Computed values

| Formula | Symmetry | Case | Method | Remark | Result |
|---|---|---|---|---|---|
| germanium in place of an tantalum atom in amorphous Ta75Si25 | - | mean value over the sites sampled | DFT-r2SCAN | not checked against measurements; a learned potential made the glass; only 2 sites gave a value; sites were chosen for an easy hop of the host's atom | binding energy to a neighbouring Ta vacancy (positive if they attract) -0.13 eV; barrier to hop into a neighbouring Ta vacancy 0.59 eV; activation energy of the vacancy hop relative to Ta's own (barrier difference less binding) 0.27 eV |
| amorphous Al2O3 on amorphous SiO2 | - | O atom (bonded to 1 O at 1.30 Å and 1 Si at 1.82 Å with an angle of 98°; bonded to the added O; 0.8 Å into the amorphous SiO2 from the interface) at interstitial O (charge +1; spin moment 1 μB; 0.1 Å into the amorphous Al2O3 from the interface) in a stack | DFT-HSE06 | one small model of the interface; a lower structure may be missing | intrinsic-atomic-orbital (IAO) charge of O (ground state) -0.16 e |
| the intermediate in the aqueous cleavage of the Si-H bond of Si(SiH3)3-H (a cluster model of silicon) by HF2⁻ | - | 1 further explicit water, etchant at 1 mol/L, associative path; at this point: adduct | B3LYP-D4/C-PCM | - | Si-H distance (bond to the leaving group) 1.491 Å; Si-F distance (new bond) 1.934 Å; angle between the new bond and the bond to the leaving group 85 degrees |
| titanium disilicide | Cmcm | vacancy-mediated migration of Ta, Ti-site substitution plus Ti vacancy, a < c < b cell convention | optB86b-vdW on r²SCAN geometries | not checked against measurements; an upper bound; activation energies built on it missed their lab check | migration barrier (along [100]) 5.32 eV; upper bound on the migration barrier (within the (010) plane) 5.64 eV; upper bound on the migration barrier (in all three dimensions) 7.14 eV; top of the highest hop in which the guest moves (above the lowest guest-vacancy pair) 4.33 eV |
| reaction N2H4* → 2 NH2* on Rh(211) precovered with 1.7 hfac per nm² | - | 1.78 nm² cell, hfac: hexafluoroacetylacetonate | harmonic transition-state theory on rev-vdW-DF2 | this method missed its lab check on clean surfaces' barriers; the layer has a lower arrangement that the search missed; the search may have missed a lower arrangement of the layer | log10 of the backward rate constant in s⁻¹ (300 °C, per site at unit coverages) -6.2 |
| bare Ru(0001) surface | - | band of the symmetric Ru-C stretch of CH bonded to two C and Ru (one mode per cell) at the reacting site after the step RuCp2 → C10H9Ru* + H* (RuCp2 dissociates at a C-H bond of a ring), simulation cell of 1.0 nm² | DFT-PBEsol | not checked against measurements; the product may have lower forms | infrared intensity (per cell, field normal to the surface) 2.1 km/mol |
| solid Bi2(Et)4Te | - | molecular crystal, space group P43212, 4 formula units per primitive cell | r²SCAN-D4//rev-vdW-DF2 | the same calculation in rev-vdW-DF2 missed its lab check on differences between like compounds; melting and decomposition are ignored; this method overstates metal-organics' vapor pressures, on average over tenfold; a very soft mode may overstate the entropy and pressure | log10 of the vapor pressure in Pa (25 °C) -3.1; log10 of the vapor pressure in Pa (100 °C) 1.2; log10 of the vapor pressure in Pa (150 °C) 3.2; log10 of the vapor pressure in Pa (200 °C) 4.8; sublimation temperature at a vapor pressure of 1 Torr 395 K |
| low-cristobalite SiO2 (101) facet terminated by single silanols at 4.9/nm² | - | C atom (in C3H9O2Si; bonded to 3 H and Si) of the adsorbed product of the step O-H* + SiMe(OMe)3 → O-SiMe(OMe)2* + MeOH, surface coverage 0.61 nm⁻² | HSE06 ΔSCF on r²SCAN+rVV10 geometries | its lab check passed, but had no case like this; the product may have lower forms | core-level C 1s binding energy (from the vacuum level of the adsorbate-free surface, calibrated to one measured line) 290.59 eV |
| 4H-silicon carbide | - | N at the C position neighboring Mg at the Si position (N_C–Mg_Si), 4H, q = +1, S = 1, C(h) and Si(k) sites, approx. Cs point group | r²SCAN on HSE06 geometries | - | net spin on all the C atoms 1.84 electrons; net spin on all the Mg atoms 0.09 electrons; net spin on all the N atoms 0.01 electrons; net spin on all the Si atoms 0.06 electrons |
| bare cubic TaN(100), distorted | - | surface N atom (bonded to 4 Ta, and to Si of the adsorbate; 0.4 Å above the adsorbate-free surface's top heavy atom) beside intact adsorbed SiH2I2, coverage 0.65 per nm² | r²SCAN ΔSCF on r²SCAN+rVV10 geometries | its lab check passed, but had no case like this; the thin slab distorts; the surface is metastable, as it has a lower form; the slab is probably too thin, so it may be 0.4 eV off; at best metastable, as a reacted form is lower | core-level N 1s binding energy (from the Fermi level, calibrated to one measured line) 398.38 eV; core-level N 1s binding-energy shift (relative to the substrate's own line) -0.04 eV; initial-state part of the N 1s shift (relative to the substrate's own line) -0.36 eV; final-state (screening) part of the N 1s shift (relative to the substrate's own line) 0.32 eV |
| c-indium sesquioxide | - | N at the O position neighboring Mo at the In position (N_O–Mo_In), charge +1, C1 symmetry, atom: the defect's N, with 1 Mo, 3 In and 2 O as neighbours | DFT-r2SCAN | - | on-site force constant (stiffest axis, with all other atoms held) 33.7 eV/Å²; on-site force constant (middle axis, with all other atoms held) 7.84 eV/Å²; on-site force constant (softest axis, with all other atoms held) 6.42 eV/Å² |
| missing oxygen atom in amorphous Sn-Zn oxide with an Sn-to-Zn atomic ratio of 1:1 | - | 13-site average, 2 Sn + 1 Zn around O, EF = E_CBM, chemical potential from ½O2 | DFT-HSE06 | a learned potential made the glass; not checked against measurements; some of its traps are shallow in r2SCAN, and may ionise in a larger cell | formation energy (charge 0) 3.06 eV |
| pristine AlN(10-10) | - | ordered monolayer of the phosphonic acid C11H26NO3P (R-PO(OH)2 → RPO3H* + H*, R = 11-aminoundecyl, H* on a surface anion) | r²SCAN+rVV10 on rev-vdW-DF2 geometries | not checked against measurements; a small difference, which magnifies errors; at one density or more, protons moved, so the layer isn't quite the equation's product | reaction energy per added molecule (on going from 2.59 to 3.24 per nm², negative if favourable) -8.1 eV |
| clean InP(110) surface | - | Cl atom (bonded to Si, and to In of the surface) of intact adsorbed SiMe3Cl, surface coverage 0.68 nm⁻² | r²SCAN on r²SCAN+rVV10 geometries | - | Bader charge of Cl (ground state) -0.76 e; Bader charge of Cl (with the core hole, counting its charge) -0.04 e; adsorbate's gain of Bader electrons with the core hole (which overstates the charge transfer) 0.15 |
| CH3 adsorbed on Si-terminated NbSi2(10-12) precovered with 7.8 CH3 per nm² | - | A = 1.53 nm² | rev-vdW-DF2 | the surface itself rearranges; the layer rearranges into a higher form than its reference, and a lower one may exist; may include a further rebuilding of the surface | net Bader charge on the adsorbate -0.70 e; work function change on adsorption 0.09 eV; highest harmonic wavenumber of the adsorbate 3059 cm-1 |
| gas-phase reaction between Sb(N(CH3)2)3 and AlH3 that forms SbH(N(CH3)2)2 and AlH2(N(CH3)2) | - | - | ωB97X-D3(BJ) | - | Sb-N distance (reacting bond in the first reactant) 2.01 Å; Sb-N Mayer bond order (reacting bond in the first reactant) 0.89; Hirshfeld charge on the Sb in the first reactant 0.45 e; Al-H distance (reacting bond in the second reactant) 1.59 Å; Al-H Mayer bond order (reacting bond in the second reactant) 0.95; Hirshfeld charge on the Al in the second reactant 0.49 e |
| Ni2Al3 | P-3m1 | F trapped at a vacancy of Ni, F coordinated by 2 Al, vacancy formation energy included, F referenced to F2 gas and removed Ni to elemental Ni | DFT-r2SCAN | not checked against measurements | solution energy (without zero-point energy) -1.53 eV; solution energy (with zero-point energy) -1.51 eV |
| lithium fluoride(211) | Fm-3m | 15.5 Å slab model cleaved across an interlayer gap of 0.81 Å, relaxed with (1×1) periodicity, each face ending in Li and F, F atom 1.24 Å deeper than the atom nearest the vacuum | DFT-r2SCAN | the clean faces are a reconstruction, which may need heat to form | outward displacement from the bulk site 0.00 Å; lateral displacement from the bulk site 0.17 Å; Bader charge -0.90 e; shortest F-Li distance 1.734 Å |
| GaAl7N8 | Cm | Nb on Al's site, an ordered alloy, on the 4b site with 4 N neighbours at a mean 1.89 Å, with the pure elements as reservoirs | rev-vdW-DF2 with HSE06 band edges | not checked against measurements | formation energy with Fermi level in mid gap 3.06 eV; most stable charge with Fermi level in mid gap 2 e |
| a-HfO2 (6.7 OH/nm²) | - | surface Hf atom (bonded to 6 O; 1.7 Å below the adsorbate-free surface's top heavy atom; one of 3 alike) beside reacted SiH2 (turned into H3OSi (with OH from the slab, on O)), surface coverage 0.84 nm⁻² | HSE06 ΔSCF on r²SCAN+rVV10 geometries | its lab check passed, but had no case like this; one small patch, and a learned potential made the glass; other products may be lower; less sure, as electrons probably drifted into a level that the hole pulls down; less sure for a transition metal in a compound | core-level Hf 4f7/2 binding-energy shift (relative to the substrate's own line) -0.67 eV |
| triniobium aluminide | Pm-3n | free-standing 1.02 nm diameter [100] nanowire, 24-atom Al6Nb18 repeat unit | PBEsol on rescaled r²SCAN geometries | - | largest atomic magnetic moment 0.30 μB; lowest atomic magnetic moment (negative if opposed to the largest) -0.08 μB; net sum of the atomic magnetic moments (per 24-atom cell) 0.91 μB |
| amorphous Al2O3 on monolayer MoS2 | - | O atom (bonded to 1 S at 1.51 Å and 1 Al at 1.94 Å with an angle of 146°; 0.0 Å from the defect's centre; 0.1 Å into the amorphous Al2O3 from the interface) at an O dangling bond (backed by two Al) (charge +1; 0.1 Å into the amorphous Al2O3 from the interface) in a stack | r²SCAN ΔSCF on HSE06+D3(BJ) geometries | atoms' shifts narrowly missed their lab check; one small model of the interface; includes a wider rearrangement of the stack; atoms move off their sites; the defect has rebonded away from its first site | core-level O 1s binding-energy shift (relative to the same atom without the defect) 0.44 eV |
| added bromine atom in amorphous Ta36Si14N50 | - | in one cell, at the highest saddle of the easiest endless path, with nearby atoms Si 2.30, Ta 2.48, N 2.53, Ta 2.60, N 2.63, Ta 2.70, Ta 3.01 Å away, without zero-point energy | RPBE on rescaled r²SCAN geometries | not checked against measurements; a most stable site has a host atom moved to another place, and a lower one may have been missed; for H in metallic glasses such barriers are mostly above the measured ones; a learned potential made the glass | activation energy of diffusion 4.22 eV |
| amorphous 1:2:1 indium-gallium-zinc oxide | - | O atom (bonded to 1 In and 2 Ga; 2.73 Å from the defect) at an O vacancy holding two H (charge +2; as one H on metal and a hydroxyl; the missing O was bonded to 2 In, 1 Ga and 1 Zn; nearest metals Zn at 2.0 Å, In at 2.2 Å, In at 2.3 Å, Ga at 2.5 Å and In at 3.4 Å) | DFT-r2SCAN | such values missed their lab check; a learned potential made the glass | quadrupole coupling C_Q of ¹⁷O 5.85 MHz; field-gradient asymmetry η 0.49 |
| phosphorus in place of an tantalum atom in amorphous Ni50Ta50 | - | mean value over the sites sampled | RPBE on r²SCAN geometries | the same calculation in r2SCAN missed its lab check; a learned potential made the glass; only 1 site gave a value; sites were chosen for an easy hop of the host's atom | activation energy of the vacancy hop relative to Ta's own (barrier difference less binding) 0.60 eV |
| magnesium and silicon co-doped GaN, hexagonal BN-like polymorph with planarity enforced, 8.33% and 8.33% of cation sites respectively | - | epitaxially strained to the (0001) plane of the wurtzite phase at 0% biaxial strain, single Ga40Mg4Si4N48 SQS | r²SCAN+rVV10 | - | mean Bader charge of Ga 1.70 e; mean Bader charge of Mg 1.70 e; mean Bader charge of Si 3.14 e; mean Bader charge of N -1.82 e |
| the aqueous cleavage of the Si-O bond of Si(OH)3-OB(OH)3⁻ (a cluster model of borosilicate glass) by H3PO4 with H3O⁺ | - | 3 further explicit waters, etchant at 1 mol/L, its parts already together, a second alternative to the lowest path found, associative path | LC-ωPBE-D3(BJ)/SMD//B3LYP-D4 | this method missed its lab check | Gibbs energy barrier at 25 °C (largest rise from the reactants or any minimum reached first) 54.5 kJ/mol |
| Cu(100) clean surface | - | reaction Ti(NMe2)4 → Ti(NMe2)3* + NMe2* (dissociative adsorption), surface supercell of 1.01 nm² | transition-state theory on r²SCAN+rVV10 | this method missed its lab check on barriers; crowded by its periodic images | log10 of the rate constant of crossing the barrier in s⁻¹ (from the adsorbed state, 100 °C) 5.9; log10 of the rate constant of crossing the barrier in s⁻¹ (from the adsorbed state, 200 °C) 7.4; log10 of the rate constant of crossing the barrier in s⁻¹ (from the adsorbed state, 300 °C) 8.3; log10 of the rate constant of crossing the barrier in s⁻¹ (from the adsorbed state, 400 °C) 9.0 |
| amorphous In-Ga-O with In:Ga = 1:5 | - | O atom (bonded to 3 Ga; 2.55 Å from the defect) at an O vacancy (charge +2; the missing O was bonded to 3 Ga; nearest metals Ga at 2.2 Å, Ga at 2.6 Å, Ga at 2.9 Å, Ga at 3.1 Å and Ga at 3.1 Å) | LAK on r²SCAN geometries | such values missed their lab check; a learned potential made the glass | quadrupole coupling C_Q of ¹⁷O 6.27 MHz |
| gas-phase dissociative electron attachment e⁻ + HfF4(PMe3) → HfF3(PMe3)⁻ (as loosely held pieces) + F | - | - | PBE0-D3(BJ)//ωB97X-D3(BJ) | not checked against measurements | thermochemical threshold energy at 0 K 6.34 eV |
| elementary step Cu(hfac)(cod)* → Cu(cyclo[CH2CH2CHCHCH2CHCHCH])(hfac)* + H* on θ-CuAl2(001) (Al termination) precovered with 1.6 CH3CH(CH2)CH3/nm² | - | 1.83 nm² cell, cod: 1,5-cyclooctadiene, hfac: hexafluoroacetylacetonate | harmonic transition-state theory on r²SCAN+rVV10//rev-vdW-DF2 | the same calculation in rev-vdW-DF2 missed its lab check on clean surfaces' barriers; the layer has a lower arrangement that the search missed; may be too fast, as any rise to the separated fragments isn't counted | log10 of the reaction probability per collision from the gas (300 °C, if the layer doesn't block it) 0.0 |
| the aqueous cleavage of the In-P bond of In(OH)2(H2O)-PH2 (a cluster model of InP) by HCl | - | 3 further explicit waters, etchant at 1 mol/L, its parts already together, a path on which the metal first binds the new group | ωB97M-V/SMD//B3LYP-D4 | this method missed its lab check; includes the metal's uptake of water; the metal may hold too few waters | electronic energy of the first transition state relative to the separated reactants (In-Cl forms and In-O breaks) -104.0 kJ/mol |